At the HSE level, Na4MnO4 [P-1] shows a calculated bandgap energy of 2.4 eV.
At the r²SCAN level, orthorhombic intermetallic YRuCu [Imma, No. 74] shows an elastic tensor component C44 of 66.7 GPa, an elastic tensor component C55 of 58.4 GPa and an elastic tensor component C66 of 34.1 GPa.
At the r2SCAN+rVV10 level, La5AlTe4 [I4/m] shows a PDOS(EF) of lanthanum 5d orbitals per eV per atom of La of 0.60, a PDOS(EF) of lanthanum 4f orbitals per eV per atom of La of 0.11, a PDOS(EF) of aluminum 3p orbitals per eV per atom of Al of 0.40, a PDOS(EF) of tellurium 5s orbitals per eV per atom of Te of 0.003 and a PDOS(EF) of tellurium 5p orbitals per eV per atom of Te of 0.060.
According to r²SCAN, monoclinic Ag₂As₂O₇ [C2/c, No. 15] has a closest As–O contact distance of 1.66 Å and a closest Ag–O contact distance of 2.08 Å.
According to r2SCAN+rVV10, monoclinic AgBSe₂ [P2₁, No. 4] has an average Bader volume per Ag atom of 20.3 Å³, an average Bader volume per B atom of 7.5 Å³ and an average Bader volume per Se atom of 28.8 Å³.
At the r²SCAN level, rhombohedral intermetallic La₃Pt₈Au [R3m, No. 160] (remark: metallic, and in good metals electrons carry most of the heat) shows a bulk modulus divided by modulus of rigidity of 2.68, a longitudinal sound velocity vL of 3.84 km s⁻¹, a sound velocity vT (shear mode) of 1.92 km s⁻¹, an average sound velocity of 2.15 km s⁻¹, a Debye temperature (ΘD) of 238 K and a lower limit of lattice thermal conductivity of 0.59 W/(m K).
At the r²SCAN level, tetragonal chromium palladium antimonide (CrPd₁₂Sb₃) [P4/mmm, No. 123] shows a DOS at the Fermi level of 0.30 per eV per atom.
At the r²SCAN level, tetragonal CsIF₄ [I4/mcm, No. 140] shows a Cs 5p electron count per atom (filled states) of 6.0, a barycentre of the filled part of the Cs 5p band referenced to the valence band edge Ev of -6.05 eV, an I 5p electron count per atom (filled states) of 3.0, a barycentre of the filled part of the I 5p band referenced to the valence band edge Ev of -3.06 eV, a F 2p electron count per atom (filled states) of 5.5 and a barycentre of the filled part of the F 2p band referenced to the valence band edge Ev of -3.55 eV.
According to r²SCAN, monoclinic sodium lithium zinc hydride (NaLiZn₂H₆) [C2/c, No. 15] has a Zn 3d electron count per atom (filled states) of 10, a barycentre of the filled part of the Zn 3d band referenced to the valence band edge Ev of -5.29 eV, a H 1s electron count per atom (filled states) of 1.6 and a barycentre of the filled part of the H 1s band referenced to the valence band edge Ev of -2.20 eV.
At the r²SCAN level, CaMn4Al8 [I4/mmm] shows an electric field gradient Vzz at Ca of 1.56 ×10²¹ V/m², an EFG asymmetry (Ca) of 0.06, a magnitude of e²qQ/h at the Ca site of 1.54 MHz, a highest Ca NQR frequency of 0.329 MHz, an electric field gradient Vzz at Mn of -5.86 ×10²¹ V/m² and an EFG asymmetry (Mn) of 0.44.
According to r²SCAN, Sc2TiCu [P4/mmm] has a Sc 3d electron count per atom (filled states) of 1.9, a centre of gravity of the occupied Sc 3d states with respect to the Fermi energy of -1.31 eV, a Ti 3d electron count per atom (filled states) of 2.9, a centre of gravity of the occupied Ti 3d states with respect to the Fermi energy of -0.76 eV, a Cu 3d electron count per atom (filled states) of 9.7 and a centre of gravity of the occupied Cu 3d states with respect to the Fermi energy of -3.31 eV.
At the r2SCAN+rVV10 shifted to the HSE06 gap level, rhombohedral cesium silver antimonide (Cs₃Ag₃Sb₂) [R3̄m, No. 166] shows an ordinary index no at 589 nm (E ⊥ c) of 3.38 and a refractive index nc at 589 nm of 3.56.